Crystal & Space group & System & Method & Surface formation energy [J/m²] & measured \\
\hline
cubic BaF$_2$ & Fm-3m, No. 225 & (111) slab & r²SCAN+rVV10 & 0.4 & surface energy 0.28 J/m² ((111) face, cleavage) \\